Calculated properties

Calculations on the neutral point defect Sn_P in tetragonal PSnSr₄ in P4/mmm, #123 (24 atoms per supercell, pure elements as reference) with PBEsol yield a defect formation enthalpy ΔHf of 1.04 eV.

Calculations on a neutral S-on-Zr antisite in Hf2Zr2NbS10 in P-3m1 (45-atom cell, from the pure elements) with optB88-vdW (remark: doubtful: it includes the strain energy of another functional's geometry) yield a defect formation enthalpy ΔHf of 6.36 eV.

With MS0, we obtain for the neutral point defect V_Zr in a sheet of HfS₄Zr (24 atoms per supercell, pure elements as reference) (remark: doubtful: it includes the strain energy of another functional's geometry) a defect formation enthalpy ΔHf of 7.48 eV.

With TM, we obtain for the neutral point defect V_Al in cubic Ag₇Al in Fm3̄m, #225 (aluminum-rich, 32 atoms/cell) (remark: doubtful: it includes the strain energy of another functional's geometry) a defect formation enthalpy ΔHf of 1.62 eV.

With vdW-DF2, we obtain for the neutral point defect Mgᵢ in cubic AuMg₃N in Pm3̄m, #221 (40 atoms per supercell, pure elements as reference) (remark: doubtful) a defect formation enthalpy ΔHf of 2.70 eV.

Calculations on a neutral Sn vacancy (site 2 of 4) in Sn4S3Se2Te3 in P3m1 (36-atom cell, from the pure elements) with r²SCAN+D3(BJ) (remark: doubtful: a reported test of magnetic order or of stability may not show what is said of it) yield a defect formation enthalpy ΔHf of 0.43 eV.

Calculations on the neutral point defect V_Ni in triclinic AgNiSr₃ in P1̄, #2 (30 atoms per supercell, pure elements as reference) with HSE06 (remark: doubtful: it includes the strain energy of another functional's geometry) yield a defect formation enthalpy ΔHf of 0.24 eV.

Calculations on the neutral point defect V_Pt (site 2 of 3) in tetragonal AlGe₃La₂Pt₄ in P4̄m2, #115 (30 atoms per supercell, pure elements as reference) with r²SCAN+SOC (remark: doubtful: it includes the strain energy of another functional's geometry) yield a defect formation enthalpy ΔHf of 1.31 eV.